DFT results

formula & symmetry & method & spin polarisation of the current [%] & lowest plasma frequency of any direction [eV] & highest plasma frequency of any direction [eV] & resistivity times mean free path [10⁻¹⁶ Ω m²] & resistivity times mean free path, along the best axis [10⁻¹⁶ Ω m²] & resistivity times mean free path, along the worst axis [10⁻¹⁶ Ω m²] \\
\hline
KMnSe$_2$ & I$\bar{4}$m2 & r²SCAN & 100 & 1.49 & 2.76 & 33.3 & 25.5 & 85.7 \\
half-Heusler TiFeSb & - & r²SCAN & -92 & 3.17 & 3.17 & 20.8 & 20.8 & 20.8 \\
Co$_3$ZnN & Pm$\bar{3}$m & r²SCAN & 34 & 3.55 & 3.55 & 13.9 & 13.9 & 13.9 \\
MnAg$_2$P$_2$ & P$\bar{3}$m1 & r²SCAN & 53 & 4.60 & 5.05 & 14.7 & 13.9 & 16.6 \\